First-principles data

Calculations on the (0 0 1) face of Zr2Ta3C5 (I4/mmm) (11.3-Å-thick slab) with optB86b-vdW yield a mean density of states in a window of roughly ±0.2 eV centred on EF of 0.319 states/eV per atom.
Calculations on the (11-20) face of Hf3TiBi2P2 (P3m1) (9.4-Å-thick slab) with DFT (PBEsol) yield a computed E_gap of 0.00 eV.
With HSE03, we obtain for the (11-20) surface of Ta3NbC2N2 (P-6m2) (7.4 Å film) a computed E_gap of 0.00 eV.
Calculations on the (1 0 0) face of CrIr2Rh (I-4m2) (5.6-Å-thick slab) with r2SCAN meta-GGA yield an E_vac − EF of 4.92 eV.
Calculations on a neutral missing O atom (v_O) (site 6 of 6) in RbMnO2 (P-1) (simulation box of 24 atoms) with r2SCAN+rVV10 (remark: not the ground state; doubtful: a missing or small moment may come from starting with too little spin, or none) yield a total spin moment ms of the cell of 24 μB and a largest on-site spin moment of 3.544 μB.
Calculations on the (1 0 0) face of Mg3WRh4 (I4/mmm) (8.7-Å-thick slab) with HSE06 hybrid DFT yield a mean density of states in a window of roughly ±0.2 eV centred on EF of 0.348 states/eV per atom.
With DFT (PBEsol), we obtain for neutral antisite As on the Y sublattice (As_Y) in YZrAs (I4/mmm) (simulation box of 30 atoms) a mean density of states in a window of roughly ±0.4 eV centred on EF of 0.784 states/eV per atom.
Calculations on Ga3Al2P4Sb (Imm2) with HSE06 hybrid DFT yield a mean atomic volume of 22.0 A^3/atom.